Q: What does r2SCAN give for the (101) RuRh4Al5 surface (P4/mmm, tetragonal) (film thickness 8.7 Å)?
A: The work function Φ is 3.89 eV.

Q: What does HSE06 give for CaAu4Cd2 (I4/mmm, tetragonal)?
A: The electronic density of states near the Fermi level (within about 0.4 eV) is 0.276 states/eV per atom.

Task: estimate the rev-vdW-DF2 result for substitutional Co on the Ir site in LaIrAl2 (R3m, rhombohedral) (site fraction 1/16).
Answer: electronic density of states near the Fermi level (within about 0.4 eV) 0.692 states/eV per atom

Task: estimate the r2SCAN result for TlHgInBr6 (P312, trigonal).
Answer: bulk modulus K 17 GPa

Q: What does HSE06 give for CsCl2 (I4/mmm, tetragonal)?
A: The calculated lowest direct band-gap energy E_dir is 4.102 eV.

Task: estimate the PBEsol result for Mo2W2PdPt7 (Pmm2, orthorhombic).
Answer: electronic density of states near the Fermi level (within about 0.4 eV) 0.551 states/eV per atom and ΔH_mix relative to MoWPt4 (Pmmn) and MoWPd4 (Pmmn) -4.727 meV atom⁻¹

Q: What does HSE06 give for BaPd2GeAs (I4/mmm, tetragonal)?
A: The calculated energy band gap is 0.00 eV.

Q: What does PBEsol+DMFT give for the (001) surface of Ba2CuO4 (I4/mmm) (19.1 Å film)?
A: The highest long-lived on-site d-electron moment in the paramagnetic (PM) phase is 0.062 μB, the maximum instantaneous local moment of a d shell is 0.883 μB and the quasiparticle mass renormalisation is 1.072.